Crystal, Space group, System, Theory, Remark, Result
"germanium (100)-(2×1) surface, dimer dangling bonds each saturated by one H", -, "reaction Ge-H* + ZrCp(NMe2)3 → Ge-NMe2* + ZrH(C5H5)(NMe2)2 (ligand's swap with surface hydrogen), 1.28 nm² cell", rev-vdW-DF2//r2SCAN+rVV10, not checked against measurements; a lower path may exist, "E_a from the adsorbed state 0.94 eV; transition state energy with respect to the isolated reactants 0.34 eV; energy barrier of the reverse surface reaction, from adsorbed products 0.07 eV; overall activation energy, largest rise from any state to a later one, with desorption included 1.32 eV"
the reaction SiHCl3* → SiCl3* + H* on Ru/Si-terminated CsCl-type RuSi(110) precovered with 6.2 CO per nm², -, 0.97 nm² cell, harmonic transition-state theory on RPBE//rev-vdW-DF2, "DFT didn't follow the whole path; may be too fast, as any rise to the separated fragments isn't counted", "log10(s_r) at 300 °C, with s_r the reactive sticking coefficient without blocking by the layer -15.8"
disilicon dinitride oxide (Si2N2O), Cmc2_1, "N_{O}-v_{O} pair, in its lowest form at each charge", DD-r2SCAN, the supercell may bias an open shell's anisotropy; not checked against measurements, "rate of change of formation energy with (001) in-plane biaxial tensile strain at charge 0 159 meV/%; strain derivative of the defect formation energy under uniaxial tension along [100], charge state 0 133 meV/%"
"indium zinc oxide (amorphous, 1 In per 5 Zn)", -, "Zn atom (with a share of the trapped electrons; neighbours O at 1.96 and 2.02 Å; H at 1.76 Å; nearest metal Zn at 2.51 Å; 1.71 Å from the defect) at an O vacancy with one H 2.7 Å away (charge -1; as H on metal; the missing O was bonded to 4 Zn; the metals nearest to the vacant site are Zn at 1.6 Å, Zn at 1.7 Å, Zn at 1.7 Å, Zn at 2.8 Å and Zn at 3.1 Å)", r2SCAN, "a learned potential made the glass; metals trap two of the electrons, and in HSE06 such forms are almost never as stable as charge +1", "change in atomic-sphere s occupancy Δn_s (same atom, with the defect minus without) 0.06"